Computed values

According to LAK on r2SCAN geometries, a Ga atom (with a share of the trapped electrons; neighbours O at 1.83, 1.90 and 1.90 Å; nearest metal In at 2.59 Å; 2.18 Å from the defect) at an O vacancy (charge 0; the missing O was bonded to 2 In, 1 Ga and 1 Zn; nearest metals In at 1.9 Å, Ga at 2.2 Å, Zn at 2.4 Å, In at 2.8 Å and Ga at 3.5 Å) in amorphous In-Ga-Zn-O (In:Ga:Zn = 2:3:1) (remark: such values missed their lab check; a learned potential made the glass) has a quadrupole coupling C_Q of ⁷¹Ga of -16.5 MHz and a field-gradient asymmetry η of 0.42.
According to r2SCAN, a Ga atom (bonded to 5 O at 1.88 to 2.02 Å) (the lower in coupling of 2 such) in amorphous Ga-Zn-O with Ga:Zn = 5:1 (pristine structure from quench run 8) (remark: such values missed their lab check; a learned potential made the glass) has a quadrupole coupling C_Q of ⁷¹Ga of -17.0 MHz and a field-gradient asymmetry η of 0.88.
According to HSE06 on r2SCAN geometries, a Ga atom (bonded to 4 O; 2.67 Å from the defect) at an O vacancy holding one H (charge +1; as H on metal; the missing O was bonded to 1 In and 2 Ga; nearest metals Ga at 1.7 Å, In at 2.2 Å, Ga at 2.8 Å, Ga at 3.0 Å and Ga at 3.3 Å) in amorphous In-Ga-O with In:Ga = 1:5 (remark: such values missed their lab check; a learned potential made the glass; includes a lasting rearrangement of the glass) has a quadrupole coupling C_Q of ⁷¹Ga of 14.2 MHz.
At the HSE06 on r2SCAN geometries level, a Ga atom (bonded to 5 O at 1.90 to 2.03 Å) in amorphous In-Ga-Zn-O (In:Ga:Zn = 1:2:1) (pristine structure from quench run 8) (remark: such values missed their lab check; a learned potential made the glass) shows a quadrupole coupling C_Q of ⁷¹Ga of 5.8 MHz.
According to HSE06 on r2SCAN geometries, a Ga atom (neighbours O at 1.86, 1.89, 1.91, 1.91 and 2.28 Å; nearest metal Zn at 2.99 Å; 2.0 Å from the defect) at an O vacancy (charge +2; the missing O was bonded to 2 Ga and 1 Zn; nearest metals Zn at 1.8 Å, Ga at 2.0 Å, Ga at 2.4 Å, Ga at 3.0 Å and Zn at 3.2 Å) in amorphous Ga-Zn-O with Ga:Zn = 1:1 (remark: such values missed their lab check; a learned potential made the glass) has a quadrupole coupling C_Q of ⁷¹Ga of -21.7 MHz and a field-gradient asymmetry η of 0.32.
According to r2SCAN, a Ga atom (bonded to 4 O; 3.89 Å from the defect) at interstitial H (charge -1; as H on metal; nearest metals In at 1.8 Å, In at 2.0 Å, Ga at 2.4 Å, Ga at 3.3 Å and Ga at 3.6 Å) in amorphous In-Ga oxide (In:Ga = 2:1) (remark: such values missed their lab check; a learned potential made the glass; usually not the lowest form at this charge) has a quadrupole coupling C_Q of ⁷¹Ga of 13.1 MHz and a field-gradient asymmetry η of 0.49.
At the r2SCAN level, a Ga atom (bonded to 4 O; 3.89 Å from the defect) at an O vacancy holding two H (charge 0; as two H on metals; the missing O was bonded to 2 Ga and 1 Zn; nearest metals Ga at 1.7 Å, Zn at 1.8 Å, Ga at 2.1 Å, Ga at 3.0 Å and Ga at 3.3 Å) in amorphous Ga-Zn-O with Ga:Zn = 2:1 (remark: such values missed their lab check; a learned potential made the glass) shows a quadrupole coupling C_Q of ⁷¹Ga of 9.3 MHz and a field-gradient asymmetry η of 0.52.
At the LAK on r2SCAN geometries level, a Ga atom (neighbours O at 1.87, 1.87 and 1.87 Å; H at 1.52 Å; nearest metal Ga at 2.94 Å; 1.52 Å from the defect) at an O vacancy holding one H (charge -1; as H on metal; the missing O was bonded to 3 Ga; nearest metals Ga at 1.6 Å, Ga at 1.9 Å, Ga at 2.1 Å, Ga at 3.2 Å and Ga at 3.4 Å) in Ga$_2$O$_3$ in the amorphous state (remark: such values missed their lab check; a learned potential made the glass; metals trap two of the electrons) shows a quadrupole coupling C_Q of ⁷¹Ga of -31.7 MHz and a field-gradient asymmetry η of 0.79.
At the r2SCAN level, a Ga atom (with a share of the trapped electrons; neighbours O at 1.85, 1.90 and 1.96 Å; nearest metal In at 2.70 Å; 1.51 Å from the defect) at an O vacancy (charge 0; the missing O was bonded to 1 In and 2 Ga; nearest metals Ga at 1.5 Å, In at 1.9 Å, Ga at 2.4 Å, In at 3.2 Å and Ga at 3.6 Å) in amorphous In-Ga-O with In:Ga = 1:2 (remark: such values missed their lab check; a learned potential made the glass; the sign means little, as η is near 1) shows a quadrupole coupling C_Q of ⁷¹Ga of 15.1 MHz and a field-gradient asymmetry η of 0.95.
At the LAK on r2SCAN geometries level, a Ga atom (neighbours O at 1.83, 1.83 and 1.84 Å; H at 1.57 Å; nearest metal Ga at 2.96 Å; 1.57 Å from the defect) at interstitial H (charge -1; as H on metal; nearest metals Ga at 1.6 Å, Zn at 1.8 Å, Ga at 2.9 Å, Ga at 3.2 Å and In at 3.4 Å) in amorphous In-Ga-Zn-O (In:Ga:Zn = 3:2:1) (remark: such values missed their lab check; a learned potential made the glass; usually not the lowest form at this charge) shows a quadrupole coupling C_Q of ⁷¹Ga of -11.9 MHz and a field-gradient asymmetry η of 0.76.
At the HSE06 on r2SCAN geometries level, a Ga atom (bonded to 4 O at 1.85 to 1.91 Å) in amorphous In-Ga oxide (In:Ga = 1:1) (defect-free, quenched sample 7) (remark: such values missed their lab check; a learned potential made the glass) shows a quadrupole coupling C_Q of ⁷¹Ga of 33.6 MHz.
According to r2SCAN, a Ga atom (bonded to 4 O; 3.14 Å from the defect) at an O vacancy holding one H (charge -1; as H on metal; the missing O was bonded to 1 In and 3 Ga; nearest metals Ga at 1.8 Å, Ga at 2.0 Å, In at 2.5 Å, Ga at 2.5 Å and Ga at 3.1 Å) in amorphous In-Ga-Zn-O (In:Ga:Zn = 1:4:1) (remark: such values missed their lab check; a learned potential made the glass; metals trap two of the electrons, and in HSE06 such forms are almost never as stable as charge +1) has a quadrupole coupling C_Q of ⁷¹Ga of 22.7 MHz and a field-gradient asymmetry η of 0.46.
At the HSE06 on r2SCAN geometries level, a Ga atom (bonded to 4 O; to 5 O without the defect; 3.23 Å from the defect) at an O vacancy with one H 2.2 Å away (charge -1; as H on metal; the missing O was bonded to 1 Ga and 2 Zn; the metals nearest to the vacant site are Zn at 1.6 Å, Ga at 1.7 Å, Zn at 1.7 Å, Zn at 2.7 Å and Zn at 3.3 Å) in amorphous InGaZnO4 (remark: such values missed their lab check; a learned potential made the glass; it may ionize in a larger cell; metals trap two of the electrons, and in HSE06 such forms are almost never as stable as charge +1) shows a quadrupole coupling C_Q of ⁷¹Ga of -12.9 MHz.
At the HSE06 on r2SCAN geometries level, a Ga atom (bonded to 4 O; 3.53 Å from the defect) at interstitial H (charge +1; as a hydroxyl; nearest metals In at 2.7 Å, In at 2.8 Å, Zn at 2.8 Å, Zn at 2.8 Å and Ga at 3.1 Å) in amorphous In-Ga-Zn-O (In:Ga:Zn = 2:1:3) (remark: such values missed their lab check; a learned potential made the glass; includes a lasting rearrangement of the glass) shows a quadrupole coupling C_Q of ⁷¹Ga of 16.4 MHz.